* gas-phase DEA channel Mo(SiH$_3$)F$_5$ + e⁻ → MoF$_5$ + SiH$_3$⁻: ωB97M-V//ωB97X-D3(BJ) (remark: not checked against measurements) thermodynamic threshold energy at 0 K -0.47 eV
* gas-phase dissociative electron attachment e⁻ + PMe2 → PMe⁻ + CH3: B2GP-PLYP-D3(BJ)//ωB97X-D3(BJ) (remark: not checked against measurements) thermodynamic threshold energy at 0 K 2.29 eV
* gas-phase negative ion formation via e⁻ + CrCl$_4$ → CrCl$_3$ + Cl⁻: ωB97M-V//ωB97X-D3(BJ) (remark: not checked against measurements; unsure, as CCSD(T) disagrees) thermodynamic threshold energy at 0 K -1.32 eV
* gas-phase dissociative electron attachment e⁻ + SeCl(NEtMe) → Se(NEtMe)⁻ + Cl: B2GP-PLYP-D3(BJ)//ωB97X-D3(BJ) (remark: not checked against measurements) thermodynamic threshold energy at 0 K 1.09 eV
* gas-phase dissociative ionization e⁻ + AlMe2(iPr) → AlMe(iPr)⁺ + CH3 + 2 e⁻: PBE0-D3(BJ)//ωB97X-D3(BJ) (remark: not checked against measurements) thermodynamic threshold energy at 0 K 9.44 eV
* gas-phase dissociative ionization e⁻ + AlEt → Al⁺ + C2H5 + 2 e⁻: PBE0-D3(BJ)//ωB97X-D3(BJ) (remark: not checked against measurements) thermodynamic threshold energy at 0 K 8.72 eV
* gas-phase dissociative ionization e⁻ + BMe2(StBu) → BMe2⁺ + StBu + 2 e⁻: PBE0-D3(BJ)//ωB97X-D3(BJ) (remark: not checked against measurements) thermodynamic threshold energy at 0 K 10.48 eV
* gas-phase dissociative ionization e⁻ + In(hfac) → In + hfac⁺ (rearranged) + 2 e⁻, hfac: hexafluoroacetylacetonato: r2SCAN-D4//ωB97X-D3(BJ) (remark: not checked against measurements) thermodynamic threshold energy at 0 K 14.34 eV